Relaxed structures from a DFT study of O on Sb's site at the Al core of the 90° Shockley partial in AlSb (F-43m)

They can include metastable forms and reference structures, such as a clean host or a free molecule. Learned potentials proposed many of the starting structures, and made any amorphous part.

The defect in the dipole's cell (Al288OSb287, charge +3), relaxed in r2SCAN:
576
Lattice="21.3824 -21.4636 0.0156 23.9224 21.4636 -0.0279 0 0 17.4789" pbc="T T T"
Sb 17.083 -14.749 0.016
Al 19.61 -13.85 0.012
Al 27.151 -13.835 0.005
Sb 11.962 -11.198 0.029
Sb 19.565 -11.168 0.023
Sb 27.107 -11.17 0.005
Al 14.491 -10.261 0.028
Al 22.092 -10.28 0.013
Al 29.614 -10.285 0.008
Sb 14.52 -7.555 0.046
Sb 22.119 -7.6 0.023
Sb 29.625 -7.618 0.01
Al 17.074 -6.681 0.038
Al 24.644 -6.704 0.011
Al 32.134 -6.743 0.025
Al 9.448 -6.615 0.023
Sb 32.192 -4.069 0.021
Sb 24.759 -4.024 0.014
Sb 9.461 -3.887 0.023
Al 19.736 -3.127 0.028
Al 27.288 -3.12 0.001
Sb 20.004 -0.455 0.049
Al 22.577 0.456 0.013
Sb 22.983 3.115 0.002
Sb 38.606 3.082 0.007
Al 25.535 4.031 0
Al 41.132 4.035 -0.016
Al 10.803 4.211 0.034
Sb 33.325 6.634 0.034
Sb 18.17 6.699 -0.003
Sb 25.68 6.709 0
Sb 10.742 6.839 -0.006
Al 20.679 7.596 -0.003
Al 28.223 7.6 0.005
Al 35.874 7.555 0.002
Al 13.246 7.664 -0.011
Sb 13.231 10.301 -0.005
Sb 20.722 10.267 0.003
Sb 28.284 10.29 0
Al 15.739 11.149 0.032
Al 23.229 11.177 -0.006
Al 30.822 11.191 0.017
Sb 23.202 13.857 -0.012
Sb 30.835 13.898 -0.002
Al 18.202 14.684 -0.011
Al 25.715 14.753 -0.016
Sb 17.164 -3.995 0.056
Al 33.298 3.93 0.085
Sb 15.707 13.803 0.076
Al 34.718 -3.275 0.212
Al 11.998 -2.808 0.291
Sb 35.257 -0.665 0.729
Al 12.075 -0.076 0.683
Sb 37.908 -0.665 1.919
Sb 7.933 -0.383 2.003
Sb 11.951 2.79 1.967
Sb 31.321 -0.504 2.125
Sb 15.941 -0.367 2.091
Al 5.248 0.472 2.105
Al 26.406 0.457 2.112
Al 42.856 0.477 2.124
Sb 4.681 3.109 2.145
Al 7.145 4.047 2.141
Al 14.293 4.05 2.106
Al 24.323 18.326 2.148
Sb 24.022 21.005 2.114
Sb 18.523 -18.324 2.181
Al 21.037 -17.421 2.176
Sb 28.411 -14.752 2.175
Sb 20.891 -14.75 2.187
Al 15.759 -13.897 2.201
Al 23.402 -13.857 2.181
Sb 15.749 -11.191 2.213
Sb 23.351 -11.183 2.19
Sb 30.843 -11.171 2.198
Al 10.688 -10.282 2.214
Al 18.286 -10.278 2.21
Al 25.859 -10.282 2.188
Al 33.357 -10.335 2.191
Sb 33.342 -7.694 2.192
Sb 10.701 -7.571 2.209
Sb 18.318 -7.583 2.229
Sb 25.88 -7.61 2.191
Al 13.245 -6.672 2.24
Al 20.863 -6.701 2.208
Al 28.39 -6.723 2.188
Sb 5.529 -4.002 2.186
Sb 20.97 -4.018 2.22
Sb 28.481 -4.047 2.183
Al 38.269 -3.305 2.185
Al 30.994 -3.178 2.201
Al 8.061 -3.085 2.168
Al 15.858 -3.064 2.218
Al 23.52 -3.122 2.193
Sb 23.823 -0.451 2.177
Al 18.641 0.46 2.169
Sb 19.2 3.096 2.179
Sb 26.801 3.116 2.171
Al 37.192 3.881 2.189
Al 21.74 4.008 2.18
Al 29.391 3.983 2.177
Sb 37.139 6.599 2.179
Sb 14.42 6.711 2.163
Sb 21.897 6.684 2.181
Sb 29.49 6.671 2.182
Al 32.05 7.535 2.227
Al 9.504 7.646 2.184
Al 16.934 7.572 2.18
Al 24.42 7.599 2.181
Sb 16.966 10.236 2.203
Sb 32.083 10.243 2.2
Sb 24.481 10.281 2.179
Al 19.467 11.147 2.186
Al 27.006 11.181 2.179
Sb 19.44 13.819 2.185
Sb 26.996 13.868 2.169
Al 21.935 14.736 2.173
Al 29.524 14.77 2.174
Sb 21.829 17.414 2.157
Al 35.839 -6.847 2.302
Sb 13.298 -3.979 2.312
Sb 34.535 3.027 2.32
Sb 35.799 -4.197 2.428
Al 33.778 0.45 2.65
Sb 41.532 -0.462 4.243
Sb 11.941 -0.344 4.205
Al 38.933 0.454 4.218
Al 10.878 3.967 4.167
Al 24.8 -17.439 4.343
Sb 3.933 -0.46 4.257
Sb 27.541 -0.462 4.33
Al 1.36 0.463 4.295
Al 9.081 0.521 4.254
Al 30.059 0.452 4.252
Sb 8.396 3.119 4.316
Sb 15.462 3.151 4.326
Al 41.129 4.028 4.331
Sb 10.781 6.656 4.301
Al 13.235 7.631 4.345
Sb 25.603 17.424 4.334
Al 20.568 18.332 4.332
Sb 22.305 -18.342 4.353
Sb 17.078 -14.757 4.38
Sb 24.655 -14.771 4.36
Al 19.607 -13.86 4.37
Al 27.147 -13.868 4.352
Sb 11.958 -11.216 4.395
Sb 19.566 -11.178 4.384
Sb 27.089 -11.204 4.367
Al 14.488 -10.274 4.406
Al 22.092 -10.287 4.375
Al 29.584 -10.313 4.371
Sb 29.575 -7.665 4.375
Sb 14.51 -7.569 4.428
Sb 22.121 -7.608 4.382
Al 32.095 -6.884 4.375
Al 9.413 -6.667 4.391
Al 24.643 -6.709 4.373
Al 17.049 -6.644 4.405
Sb 32.086 -4.253 4.363
Sb 39.501 -4.102 4.395
Sb 9.385 -3.956 4.374
Sb 24.752 -4.033 4.37
Sb 17.116 -3.935 4.427
Al 4.192 -3.142 4.357
Al 19.702 -3.105 4.397
Al 27.277 -3.135 4.363
Sb 19.89 -0.427 4.383
Al 14.809 0.542 4.363
Al 22.53 0.454 4.353
Sb 22.973 3.107 4.358
Sb 30.645 3.08 4.388
Sb 38.584 3.11 4.352
Al 18.005 4.012 4.36
Al 25.53 4.013 4.352
Sb 33.315 6.619 4.439
Sb 18.145 6.681 4.372
Sb 25.673 6.693 4.359
Al 35.87 7.536 4.374
Al 20.661 7.579 4.363
Al 28.215 7.582 4.361
Sb 13.217 10.279 4.365
Sb 20.713 10.251 4.365
Sb 28.271 10.271 4.361
Al 15.737 11.106 4.395
Al 23.22 11.166 4.363
Al 30.807 11.165 4.375
Sb 15.721 13.755 4.441
Sb 23.196 13.845 4.356
Sb 30.806 13.867 4.361
Al 18.197 14.691 4.378
Al 25.707 14.743 4.351
Al 11.954 -3.059 4.463
Al 33.281 3.915 4.505
Al 34.507 -3.299 4.605
Sb 33.991 -0.681 5.143
Sb 31.326 -0.673 6.303
Sb 7.7 -0.467 6.367
Al 5.118 0.455 6.448
Al 42.818 0.463 6.427
Sb 24.013 21.012 6.432
Sb 18.494 -18.334 6.543
Al 21.015 -17.434 6.534
Sb 28.409 -14.757 6.526
Al 23.39 -13.868 6.543
Sb 30.853 -11.207 6.53
Al 25.846 -10.298 6.548
Al 30.946 -3.303 6.535
Al 8.005 -3.148 6.542
Sb 37.92 -0.512 6.455
Sb 23.802 -0.45 6.527
Al 26.363 0.47 6.521
Sb 4.674 3.109 6.503
Sb 19.204 3.106 6.55
Sb 26.774 3.125 6.544
Sb 11.974 3.234 6.513
Al 7.143 4.045 6.493
Al 21.748 4.007 6.543
Al 29.35 4.009 6.545
Sb 21.896 6.684 6.548
Sb 14.458 6.779 6.544
Al 9.518 7.594 6.472
Al 24.421 7.587 6.545
Sb 24.473 10.268 6.547
Al 26.997 11.158 6.547
Sb 19.457 13.81 6.549
Sb 26.974 13.843 6.539
Al 21.941 14.748 6.538
Al 29.498 14.729 6.543
Sb 21.83 17.427 6.521
Al 24.323 18.333 6.513
Sb 20.877 -14.76 6.554
Al 15.805 -13.855 6.574
Sb 15.772 -11.165 6.587
Sb 23.338 -11.194 6.558
Al 10.688 -10.295 6.582
Al 18.304 -10.265 6.566
Al 33.353 -10.325 6.564
Sb 33.34 -7.677 6.578
Sb 10.691 -7.586 6.579
Sb 18.33 -7.577 6.569
Sb 25.859 -7.629 6.559
Al 28.37 -6.759 6.56
Al 35.849 -6.845 6.634
Al 20.873 -6.697 6.563
Al 13.226 -6.648 6.61
Sb 28.43 -4.096 6.557
Sb 5.482 -4.048 6.553
Sb 20.983 -4.017 6.559
Al 38.235 -3.193 6.557
Al 23.528 -3.121 6.552
Al 15.829 -3.034 6.627
Al 18.625 0.475 6.592
Al 12.025 0.61 6.646
Al 37.29 4.004 6.574
Al 14.46 4.139 6.564
Sb 29.473 6.688 6.554
Sb 37.199 6.687 6.557
Al 16.97 7.613 6.568
Al 32.029 7.559 6.596
Sb 16.981 10.266 6.584
Sb 32.073 10.255 6.568
Al 19.485 11.148 6.553
Sb 35.816 -4.193 6.711
Sb 13.245 -3.93 6.651
Sb 15.899 -0.33 6.712
Sb 34.745 3.08 6.693
Al 35.482 0.497 7.01
Sb 3.879 -0.467 8.645
Sb 27.702 -0.455 8.641
Al 39.183 0.442 8.586
Al 8.696 0.482 8.629
Al 30.311 0.45 8.602
Sb 22.291 -18.342 8.714
Al 24.786 -17.434 8.697
Sb 24.66 -14.762 8.721
Al 19.61 -13.852 8.743
Al 27.15 -13.839 8.7
Sb 27.108 -11.173 8.726
Al 22.09 -10.28 8.743
Al 29.618 -10.297 8.716
Sb 22.117 -7.599 8.75
Sb 29.628 -7.627 8.736
Al 24.641 -6.701 8.741
Sb 39.498 -4.119 8.718
Sb 17.167 -3.997 8.749
Sb 24.757 -4.02 8.738
Al 4.187 -3.149 8.735
Al 19.739 -3.124 8.747
Al 27.286 -3.118 8.734
Sb 20.002 -0.452 8.708
Sb 41.704 -0.464 8.658
Al 1.3 0.455 8.666
Al 22.575 0.455 8.706
Sb 8.341 3.138 8.688
Sb 22.98 3.112 8.729
Sb 30.677 3.103 8.703
Sb 38.607 3.081 8.745
Al 25.53 4.022 8.73
Al 41.134 4.033 8.721
Al 10.756 4.174 8.68
Sb 25.669 6.697 8.735
Sb 10.731 6.806 8.695
Al 20.705 7.618 8.741
Al 28.21 7.577 8.742
Al 35.872 7.551 8.744
Al 13.238 7.655 8.726
Sb 13.225 10.294 8.728
Sb 20.731 10.284 8.743
Sb 28.257 10.259 8.738
Al 23.236 11.182 8.733
Sb 30.768 13.825 8.738
Sb 23.198 13.86 8.727
Al 18.203 14.684 8.726
Al 25.709 14.747 8.723
Sb 25.597 17.427 8.707
Al 20.575 18.317 8.711
Sb 17.082 -14.751 8.761
Sb 11.959 -11.203 8.773
Sb 19.564 -11.169 8.752
Al 14.489 -10.266 8.774
Sb 14.515 -7.56 8.784
Al 9.372 -6.741 8.766
Al 17.07 -6.685 8.757
Al 32.136 -6.747 8.753
Sb 9.29 -4.057 8.754
Sb 32.194 -4.071 8.757
Al 11.822 -3.154 8.805
Sb 11.172 -0.522 8.843
Sb 15.625 3.265 8.772
Al 33.295 3.928 8.823
Al 18.124 4.089 8.759
Sb 33.322 6.63 8.774
Sb 18.201 6.742 8.754
Al 15.736 11.146 8.768
Al 30.793 11.136 8.755
Sb 15.706 13.801 8.812
Al 34.721 -3.275 8.949
Al 14.991 0.704 9.159
Sb 35.26 -0.665 9.47
Al 12.735 0.786 10.535
Sb 37.915 -0.662 10.657
Sb 7.571 -0.497 10.823
Al 26.42 0.459 10.833
Sb 11.973 3.303 10.842
Al 7.072 4.094 10.826
Sb 18.522 -18.325 10.919
Al 21.034 -17.42 10.908
Sb 20.892 -14.747 10.921
Sb 28.381 -14.717 10.892
Al 15.758 -13.89 10.946
Al 23.402 -13.854 10.909
Sb 23.351 -11.179 10.922
Sb 30.837 -11.161 10.916
Al 18.289 -10.283 10.942
Al 25.859 -10.277 10.911
Al 33.351 -10.324 10.92
Sb 33.34 -7.684 10.925
Sb 18.32 -7.591 10.95
Sb 25.877 -7.605 10.921
Al 20.865 -6.706 10.937
Al 28.393 -6.727 10.917
Sb 5.48 -4.048 10.938
Sb 20.981 -4.023 10.936
Sb 28.478 -4.048 10.917
Al 38.271 -3.303 10.924
Al 30.991 -3.179 10.935
Al 23.529 -3.12 10.921
Sb 23.846 -0.45 10.876
Sb 31.312 -0.503 10.859
Al 5.007 0.46 10.877
Al 42.862 0.475 10.862
Sb 4.625 3.12 10.882
Sb 19.279 3.116 10.939
Sb 26.808 3.119 10.904
Al 37.193 3.881 10.929
Al 21.794 4.025 10.931
Al 29.396 3.985 10.915
Al 14.43 4.241 10.915
Sb 37.14 6.601 10.922
Sb 21.922 6.697 10.925
Sb 29.493 6.673 10.921
Sb 14.475 6.863 10.93
Al 24.437 7.604 10.924
Al 9.482 7.658 10.881
Al 16.993 7.652 10.937
Sb 32.089 10.247 10.942
Sb 16.993 10.298 10.949
Sb 24.481 10.281 10.921
Al 19.493 11.181 10.929
Al 27.003 11.169 10.922
Sb 19.451 13.846 10.927
Sb 26.976 13.85 10.914
Al 29.499 14.732 10.924
Al 21.945 14.75 10.916
Sb 21.833 17.425 10.9
Al 24.325 18.332 10.894
Sb 24.031 21.012 10.853
Sb 15.746 -11.18 10.964
Al 10.696 -10.272 10.961
Sb 10.714 -7.556 10.953
Al 35.84 -6.842 11.039
Al 13.253 -6.604 10.962
Sb 13.309 -3.876 10.964
Al 8.011 -3.171 10.958
Al 15.952 -3.098 10.954
Sb 16.446 -0.466 11.028
Al 18.961 0.452 10.98
Al 32.054 7.539 10.968
Sb 34.533 3.028 11.06
Sb 35.801 -4.194 11.167
Al 33.772 0.451 11.386
Sb 41.541 -0.455 12.987
Al 30.055 0.453 12.991
Al 38.939 0.456 12.958
Al 8.435 0.677 12.992
Sb 8.296 3.284 13.047
Al 10.78 4.169 13.019
Sb 22.284 -18.336 13.099
Al 24.771 -17.42 13.089
Sb 17.082 -14.754 13.119
Sb 24.643 -14.755 13.101
Al 19.612 -13.856 13.11
Al 27.129 -13.839 13.084
Sb 11.963 -11.201 13.142
Sb 19.569 -11.174 13.122
Sb 27.082 -11.182 13.101
Al 22.096 -10.285 13.112
Al 29.585 -10.313 13.106
Al 14.481 -10.228 13.148
Sb 29.574 -7.664 13.11
Sb 22.119 -7.605 13.12
Al 32.094 -6.881 13.114
Al 17.072 -6.683 13.147
Al 24.644 -6.708 13.111
Al 9.45 -6.607 13.133
Sb 32.083 -4.25 13.1
Sb 39.503 -4.091 13.137
Sb 24.75 -4.029 13.109
Sb 9.483 -3.874 13.122
Al 4.186 -3.152 13.121
Al 19.753 -3.125 13.135
Al 27.277 -3.134 13.101
Sb 3.859 -0.471 13.085
Sb 27.534 -0.459 13.069
Al 1.31 0.465 13.074
Al 15.119 0.456 13.147
Al 22.686 0.452 13.116
Sb 15.525 3.137 13.072
Sb 23.025 3.117 13.109
Sb 30.646 3.083 13.129
Sb 38.587 3.112 13.092
Al 18.045 4.022 13.104
Al 25.565 4.027 13.098
Al 41.133 4.03 13.071
Sb 18.173 6.695 13.115
Sb 25.694 6.707 13.104
Sb 10.729 6.811 13.068
Al 35.873 7.546 13.117
Al 20.684 7.59 13.106
Al 28.234 7.599 13.104
Al 13.223 7.703 13.099
Sb 13.212 10.339 13.11
Sb 20.724 10.262 13.107
Sb 28.289 10.289 13.104
Al 15.742 11.135 13.14
Al 23.229 11.172 13.107
Al 30.827 11.191 13.117
Sb 23.197 13.849 13.101
Sb 30.838 13.898 13.104
Al 18.202 14.705 13.121
Al 25.707 14.741 13.099
Sb 25.597 17.42 13.085
Al 20.571 18.339 13.076
Sb 14.498 -7.503 13.175
Sb 17.17 -3.999 13.163
Al 12.107 -2.966 13.203
Sb 20.134 -0.464 13.168
Sb 12.413 -0.269 13.161
Al 33.282 3.92 13.246
Sb 33.319 6.627 13.182
Sb 15.724 13.779 13.183
Al 34.505 -3.297 13.344
Sb 33.985 -0.679 13.88
Sb 31.321 -0.673 15.044
Sb 37.918 -0.508 15.193
Sb 7.691 -0.444 15.237
Al 5.088 0.48 15.249
Al 42.81 0.466 15.186
Al 14.468 4.215 15.246
Sb 23.998 21.014 15.215
Sb 18.495 -18.331 15.289
Al 21.015 -17.427 15.288
Sb 20.878 -14.753 15.3
Sb 28.383 -14.686 15.277
Al 23.391 -13.86 15.295
Al 15.805 -13.845 15.309
Sb 15.772 -11.152 15.317
Sb 23.339 -11.187 15.303
Sb 30.843 -11.16 15.295
Al 10.702 -10.256 15.325
Al 18.31 -10.269 15.314
Al 25.849 -10.296 15.298
Al 33.35 -10.301 15.32
Sb 33.338 -7.657 15.325
Sb 18.336 -7.586 15.327
Sb 25.858 -7.626 15.302
Sb 10.724 -7.532 15.321
Al 28.371 -6.761 15.302
Al 20.878 -6.705 15.313
Sb 28.428 -4.096 15.298
Sb 5.532 -4.024 15.298
Sb 20.992 -4.026 15.322
Al 30.944 -3.304 15.276
Al 38.234 -3.188 15.299
Al 8.073 -3.127 15.296
Al 23.539 -3.123 15.305
Sb 23.851 -0.454 15.327
Al 18.845 0.463 15.321
Al 26.396 0.472 15.289
Sb 4.646 3.131 15.252
Sb 19.255 3.113 15.283
Sb 26.791 3.132 15.297
Sb 11.956 3.447 15.261
Al 21.783 4.021 15.285
Al 29.362 4.02 15.292
Al 37.292 4.006 15.314
Al 7.081 4.133 15.269
Sb 21.916 6.696 15.292
Sb 29.485 6.702 15.299
Sb 37.202 6.69 15.296
Sb 14.473 6.843 15.266
Al 16.986 7.643 15.295
Al 24.437 7.601 15.288
Al 32.04 7.58 15.339
Al 9.496 7.653 15.271
Sb 16.992 10.291 15.323
Sb 24.488 10.281 15.29
Sb 32.09 10.282 15.311
Al 19.495 11.161 15.292
Al 27.013 11.175 15.29
Sb 19.461 13.821 15.291
Sb 26.996 13.86 15.282
Al 21.944 14.754 15.282
Al 29.524 14.753 15.287
Sb 21.829 17.431 15.265
Al 24.32 18.337 15.262
Al 35.849 -6.835 15.379
Al 13.244 -6.545 15.384
Al 15.911 -3.07 15.354
Sb 16.26 -0.408 15.372
Sb 34.746 3.082 15.433
Sb 35.815 -4.185 15.453
Sb 13.279 -3.793 15.487
Al 12.105 0.876 15.637
Al 35.479 0.498 15.747
O 10.832 0.421 16.879
Al 9.066 0.669 17.22
Al 39.174 0.443 17.33
Al 14.681 0.647 17.277
Sb 3.914 -0.452 17.449
Sb 27.715 -0.458 17.407
Sb 41.69 -0.465 17.407
Al 30.319 0.45 17.352
Al 1.319 0.464 17.436
Sb 30.681 3.103 17.448
Sb 8.361 3.231 17.398
Sb 15.547 3.191 17.425
Sb 25.614 17.435 17.444
Sb 22.3 -18.336 17.466
Al 24.797 -17.428 17.468
Sb 24.662 -14.757 17.475
Sb 39.495 -4.12 17.458
Al 4.209 -3.136 17.475
Al 18.061 4.036 17.459
Al 20.57 18.317 17.453
